Simulation summary

[GGA-PBEsol] Li2LaO6I (space group R-3), at 8 GPa: static ε_r = 14.2